First-principles data

Formula & Space group & Theory & Result \\
\hline
C10H12N2O10Zn2 & P2_1/c & r2SCAN+rVV10 & electron effective mass at 7° from the normal to the ab plane 23 m₀ \\
Sm2US5 & Pnma & r2SCAN & conduction-band effective mass along b 0.78 m₀; electron effective mass along a 0.81 m₀; m_e*[001] 1.1 m₀ \\
Zn5TeSe4 & R3m & r2SCAN & electron effective mass in the ab plane 0.13 m₀; m_e*[001] 0.13 m₀ \\
CsRh(SeO4)2 & P-3 & r2SCAN & electron effective mass in the ab plane 4.0 m₀; m_e*[001] 19 m₀ \\
nchwaningite (Mn2SiO3(OH)2·H2O) & - & r2SCAN+U+rVV10 & m_e*[001] 0.43 m₀; electron effective mass along a 0.44 m₀; conduction-band effective mass along b 0.47 m₀ \\
Cs2KBi & P6_3/mmc & r2SCAN+rVV10 & electron effective mass in the ab plane 0.18 m₀; m_e*[001] 0.16 m₀ \\
CsRbY2S4 & P-6m2 & r2SCAN+rVV10 & electron effective mass in the ab plane 0.51 m₀; m_e*[001] 0.65 m₀ \\
AcZnGeI & R-3m & r2SCAN+rVV10 & electron effective mass in the ab plane 0.15 m₀; m_e*[001] 1.8 m₀ \\
CaBiVO5 & Pbca & r2SCAN & m_e*[001] 4.7 m₀; electron effective mass along a 5.6 m₀ \\
NaN2HO6 & C2/c & r2SCAN & conduction-band effective mass along b 10 m₀; electron mass 8° off the c-axis 19 m₀; CB effective mass m_e* at 8° from the a* direction 43 m₀ \\
CrSeI & Cmcm & r2SCAN+rVV10 & m_e*[001] 0.25 m₀; electron effective mass along a 5.3 m₀; conduction-band effective mass along b 15 m₀ \\
Tl2Ba3PuO9 & P-3m1 & r2SCAN & electron effective mass in the ab plane 0.66 m₀; m_e*[001] 0.75 m₀ \\
Sr2TaN3 & C2/c & r2SCAN & CB effective mass m_e* at 8° from the a* direction 0.98 m₀; conduction-band effective mass along b 2.4 m₀; electron mass 8° off the c-axis 3.0 m₀ \\
C8H20NiO4P2S4 & P2_1/c & r2SCAN+rVV10 & conduction-band effective mass along b 14 m₀ \\
AgHgNiF6 & C2/c & r2SCAN+U & electron mass 20° off the [10−1] direction 1.1 m₀; electron mass 8° off the [101] direction 8.2 m₀ \\
BaV2F7 & P2_1/c & r2SCAN+U & conduction-band effective mass along b 33 m₀ \\